DFT results

## cubic As₃SbY₄ (Pm3̄m, #221)
r2SCAN results
mass per unit volume: 5.595 g/cm^3
mean NN distance: 2.964 Å
lattice parameter a: 5.929 Å
average distance between Sb and its 6 nearest neighbours: 2.964 Å
average distance between As and its 6 nearest neighbours: 2.964 Å

## cubic Co₄GaY (F4̄3m, #216)
r2SCAN results
mass per unit volume: 7.801 g/cm^3
mean NN distance: 2.599 Å
lattice parameter a: 6.951 Å
average nearest-neighbor distance at the 16-coordinate Y site: 2.914 Å